Compound, Symmetry, Case, Method, Remark, Result
Sb2Se2S, R3m, -, sX-LDA, -, CBM effective mass 0.23 m₀
Ga3B5N6Sb2, Pm, -, PBEsol, "doubtful: the cells may differ in a second way, such as a distortion that only some of them made, so their differences needn't come from the stated change", theoretical band-gap energy 0.0 eV
InScTe2, R-3m, -, PBEsol, -, bulk modulus B_0 38 GPa
Zn3HgCdSe5, Imm2, +3% biaxial strain in the (001) plane, PBEsol, -, atomic volume 25 A^3/atom
InGa6As5Bi2, Imm2, +1.5% biaxial strain in the (001) plane, PBEsol, -, theoretical band-gap energy 0.0 eV
Al5PSb4, I-4, at 4.5 GPa, r2SCAN, -, hole effective mass m_h* harmonically averaged over directions 0.280 m₀
Zn2CaO3, Immm, on the lattice of SrZn2O3, r2SCAN, -, G_H 39.91 GPa; VRH Young's modulus 106.2 GPa; polycrystalline Poisson's ratio ν (Hill average) 0.330; v_L (polycrystal) 5.650 km s⁻¹; S-wave velocity of the polycrystalline material 2.848 km s⁻¹
Ga2Au2La3, C2/m, -, r2SCAN, -, formation energy -0.8 eV/atom